Computed values

Calculations on rhombohedral YSb₅O₁₂ (#166) with r²SCAN yield a formation energy of -1.84 eV/atom. With r²SCAN, we obtain for tetragonal PtIrMg₂ (#123) an ε_2^inter(3 eV) of 8.2 and an ε_2^inter(5 eV) of 6.0. Calculations on orthorhombic HfZnBa₂Se₅ (#36) with r2SCAN+rVV10 yield a magnitude of C_Q(Hf) of 1292 MHz and a max. NQR freq. (Hf) of 272 MHz. Calculations on TaPd5 (Cmmm) with r²SCAN yield an absorptive part ε_2 of the interband dielectric function averaged from 800 to 2500 nm of 33. With r2SCAN+rVV10, we obtain for VAsTe4 (C2/m) a bulk modulus B_0 of 31 GPa. Calculations on tetragonal SnPt₄La₂Ge₃ (#115) with r²SCAN yield an orbital-resolved DOS at E_F for Ge 4p (eV⁻¹ per Ge atom) of 0.48. Calculations on monoclinic Pd₂KRb₃As₂ (#6) with r2SCAN+rVV10 yield an average Bader volume per Rb atom of 27.7 Å3, an average Bader volume per K atom of 22.4 Å3, an average Bader volume per Pd atom of 29.0 Å3 and an average Bader volume per As atom of 35.5 Å3. Calculations on monoclinic C₂₃H₁₆ (#4) with r2SCAN+rVV10 yield a distance to the convex hull of 148 meV atom⁻¹, a cohesive energy of 5.49 eV/atom and a ρ of 1.35 g/cm3. Calculations on tetragonal Eu₄NaS₅ (#87) with r2SCAN+rVV10 yield a V_zz at the Na nucleus of -0.42 ×10²¹ V/m², a sodium electric field gradient (EFG) asymmetry parameter of 0.00, a magnitude of C_Q(Na) of 1.05 MHz, a max. NQR freq. (Na) of 0.524 MHz, a V_zz at the Eu nucleus of -0.96 ×10²¹ V/m² and a europium electric field gradient (EFG) asymmetry parameter of 0.09. With r2SCAN+rVV10, we obtain for C4H7BrINS2 (Cc) a V_zz at the N nucleus of -7.09 ×10²¹ V/m², a nitrogen electric field gradient (EFG) asymmetry parameter of 0.11, a magnitude of C_Q(N) of 3.50 MHz, a max. NQR freq. (N) of 2.73 MHz, a V_zz at the I nucleus of 150 ×10²¹ V/m² and an iodine electric field gradient (EFG) asymmetry parameter of 0.04. With r²SCAN, we obtain for rhombohedral Hf₆ON (#148) an average Bader volume per Hf atom of 19.4 Å3, an average Bader volume per O atom of 10.0 Å3 and an average Bader volume per N atom of 11.3 Å3. Calculations on monoclinic Pt₃RhTi₄ (#6) with r²SCAN yield a V_zz at the Rh nucleus of 4.05 ×10²¹ V/m² and a rhodium electric field gradient (EFG) asymmetry parameter of 0.54.